{"formula": "Pt", "sg": "Fm3̄m", "case": "substitutional As solute on the Pt site at a coherent (111) twin boundary", "xc": "RPBE on r²SCAN geometries", "remark": "not checked against measurements", "segregation energy at the site closest to the fault plane (negative = bound) [eV]": -0.069}
{"formula": "Ti substituted for one N atom 2.1 Å below the TiN(100) surface", "case": "Ti relaxes off the site", "xc": "BEEF-vdW on rescaled rev-vdW-DF2 geometries", "remark": "the same calculation in rev-vdW-DF2 missed its lab check on pure metals; metastable, as a structure with a displaced host atom lies over 1 eV lower; reference state: run without spin, though it may be magnetic", "segregation energy relative to the equivalent site 4.3 Å below the surface (negative if this site is favored) [eV]": 0.34}
{"formula": "single Pd-for-Si substitution 3.0 Å under the mixed Co–Si termination of CoSi(100)", "xc": "BEEF-vdW on rescaled rev-vdW-DF2 geometries", "remark": "the same calculation in rev-vdW-DF2 missed its lab check on pure metals", "segregation energy relative to the equivalent site 4.4 Å below the surface (negative if this site is favored) [eV]": -0.05}
{"formula": "Zr in place of one Si atom 1.4 Å below the Si-terminated MnP-type RhSi(011) surface", "case": "axes b < a < c", "xc": "RPBE on rescaled rev-vdW-DF2 geometries", "remark": "the same calculation in rev-vdW-DF2 missed its lab check on pure metals; a whole plane shifted sideways, so it may depend on the slab's size; reference state: a whole plane shifted sideways, so it may depend on the slab's size", "segregation energy relative to the equivalent site 4.2 Å below the surface (negative if this site is favored) [eV]": -0.09}